{"formula": "monoclinic HfO2", "sg": "P21/c", "case": "Si on Hf's site next to a vacancy of O, on the O site with 3 Hf neighbours at a mean 2.08 Å, net spin 0 μB at charge +2 and 1 μB at charge +1", "xc": "HSE06 + one-dimensional multiphonon theory", "remark": "one charge is never the lowest (negative U); from an extrapolated curve; other routes probably dominate; such values missed their lab check badly, and real capture can be far faster", "direct non-radiative multiphonon capture cross-section for electrons at room temperature, defect initially in charge state +2 [cm²]": 3.3e-15, "direct non-radiative multiphonon capture cross-section for electrons at 150 K, defect initially in charge state +2 [cm²]": 6.7e-15, "direct non-radiative multiphonon capture cross-section for electrons at 450 K, defect initially in charge state +2 [cm²]": 2.1e-15, "electron capture coefficient C_n at room temperature by direct multiphonon capture, initial charge state +2 [cm³/s]": 3.1e-08, "activation energy of the electron capture cross-section near 300 K, charge state +2 [eV]": -0.03}
{"formula": "HZO", "sg": "Pc", "case": "N interstitial defect (N(i)), total spin moment of 1 μB in the -2 charge state and 0 μB in the -3 charge state", "xc": "DD-r²SCAN", "remark": "one charge is never the lowest (negative U); the same atoms are lower as another defect; the host also self-traps holes; such barriers missed their lab check, and real ones can be far lower", "Marcus barrier for hole capture in charge state -3 [eV]": 0.39}
{"formula": "an O vacancy with added N near the interface of amorphous La2O3 on amorphous SiO2", "case": "0.5 Å into the amorphous La2O3 from interface 1", "xc": "HSE", "remark": "one site in one model; shallow levels aren't counted; includes a wider rearrangement of the stack; a more oxidized form may be more stable", "preferred charge state for a Fermi level at the valence band top of amorphous La2O3 [e]": 3, "most stable charge state when E_F lies at the CBM of a-La2O3 [e]": -1}
{"formula": "AlIr", "sg": "Pm-3m", "case": "cleavage along the (111) plane, complementary Al- and Ir-terminated surfaces, initial interplanar distance 0.86 Å at the cleavage plane", "xc": "r²SCAN", "remark": "r2SCAN probably overstates the clean faces' magnetism", "unrelaxed E_sep (opening δ = 1.4 Å) [J/m2]": 3.889, "unrelaxed E_sep (opening δ = 1.9 Å) [J/m2]": 4.750, "unrelaxed E_sep (opening δ = 2.6 Å) [J/m2]": 5.302, "unrelaxed E_sep (opening δ = 3.6 Å) [J/m2]": 5.548, "unrelaxed W_sep at large separation [J/m2]": 5.635}
{"formula": "quartz (silica)", "sg": "P3221", "case": "Os replacing Si (Os(Si)), charge -1, spin 3/2, about C2 symmetry, nucleus: Os with 4 O at 1.93 to 1.94 Å, part of the defect and with the most spin", "xc": "HSE", "remark": "transition-metal guests' couplings missed their lab check; the orbital term is left out, and may be large; the isotropic part lacks core polarization; in a test radical the isotropic part was over 25% off the all-electron value", "dipolar hyperfine coupling constant T of ¹⁸⁹Os (A_∥ = A_iso + 2T) [MHz]": -12.0}
{"formula": "fully passivated Si(100)-2×1 with one NH2 on each dimer atom along one side of the row and one H on each along the other", "case": "band of the antisymmetric Hf-Cl stretch of Cl bonded to Hf (mixed with the motion of the slab's own bonds; one mode per cell) at the reacting site after the step N-H* + HfCl4 → N-HfCl3* + HCl, supercell cross-section 1.2 nm²", "xc": "GGA-PBEsol", "remark": "not checked against measurements; the product may have lower forms; less sure, as it couples to atoms that were held", "per-cell infrared absorption intensity for light polarized normal to the surface [km/mol]": 1.3}
{"formula": "near-interfacial O_i defect in the a-HfO2/single-layer MoS2 heterostructure", "case": "layer: amorphous HfO2, distance from interface 1: 5.5 Å, bonded atoms: 1 Hf + 1 O (charge +1), 3 Hf (charge -2)", "xc": "HSE06+D3(BJ)", "remark": "one site in one model; the defect moves or rebonds away from this site; its depth differs with its charge", "total spin magnetization in charge state -2 [μB]": 0.00, "shortest bond length of the O atom, to Hf, charge state -2 [angstrom]": 1.973, "IAO-based partial atomic charge on O at total charge -2 [e]": -0.75}
{"formula": "rhodium", "sg": "Fm-3m", "case": "ledge along [001] on the (110)-oriented surface, non-reconstructed (320) vicinal slab, 1 ML step height, 6.7 Å terrace width", "xc": "GGA-PBEsol", "E_step(unrelaxed) − E_step(relaxed) per step period [meV]": 12, "number of missing neighbors within 3.20 Å per step period, in excess of those of the terraces": 1, "periodicity L along the step direction [angstrom]": 3.77, "step height h [angstrom]": 1.33}
{"formula": "clean C54 TiSi2(001) surface", "case": "O atom (in C6MoO5; bonded to C, and to Ti of the surface) of reacted Mo(CO)6 (split into C6MoO5 (on Si and Ti) and O (on Si and Ti)), adsorbed at a surface density of 0.64 × 10¹⁴ per cm²", "xc": "r²SCAN+rVV10", "remark": "the thin slab distorts; the surface is metastable, as it has a lower form; other products may be lower", "d_O-C [angstrom]": 1.18, "distance from adsorbate O to the bonded surface Ti atom [angstrom]": 2.26, "height z (z = 0 at the top heavy atom of the adsorbate-free surface) [angstrom]": 2.3}
{"formula": "β-Si3N4(0001) with 6.0 NH2 and 6.0 NH per nm²", "case": "reaction N-SiH2Me* + NH3 → N-SiHMe(NH2)* + H2 (co-reactant's ligand exchange; following N-H* + SiH3Me → N-SiH2Me* + H2; the grafted Si is bonded to one NH of the surface), 1.50 nm² cell", "xc": "transition-state theory on RPBE//r²SCAN+rVV10", "remark": "r2SCAN+rVV10 missed its lab check on barriers", "log_10 r for barrier crossing from the gas phase (r in s⁻¹ per unoccupied site, p = 1 Torr, T = 100 °C)": -22.5, "log_10 r for barrier crossing from the gas phase (r in s⁻¹ per unoccupied site, p = 1 Torr, T = 200 °C)": -17.5, "log_10 r for barrier crossing from the gas phase (r in s⁻¹ per unoccupied site, p = 1 Torr, T = 300 °C)": -14.2, "log_10 r for barrier crossing from the gas phase (r in s⁻¹ per unoccupied site, p = 1 Torr, T = 400 °C)": -11.8}
{"formula": "interstitial O in amorphous In-Ga oxide (In:Ga = 1:5)", "case": "at a site where it rests at charge 0 as a peroxide ion, with O bonded to Ga at 1.97 Å, Ga at 2.01 Å, and O bonded to Ga at 1.95 Å, In at 2.23 Å", "xc": "r²SCAN", "remark": "a learned potential made the glass; not checked against measurements, and a related check on crystals missed; a single hole may be bound too weakly; one site in one model", "(-/2-) CTL below the CBM [eV]": 1.45, "(-/2-) CTL above the VBM [eV]": 0.64}
{"formula": "a (001) superlattice of perovskite SrZrO3 and BaZrO3", "case": "1 and 1 cation planes in turn, stress-free, space group P21/m", "xc": "r²SCAN+rVV10", "remark": "not checked against measurements; its symmetry isn't settled", "effective number of nearest neighbors around Ba": 10.3, "max. Ba displacement from ideal site [angstrom]": 0.03, "average Zr bond length [angstrom]": 2.097, "shortest Zr–ligand distance [angstrom]": 2.070, "effective number of nearest neighbors around Zr": 6, "max. Zr displacement from ideal site [angstrom]": 0.04}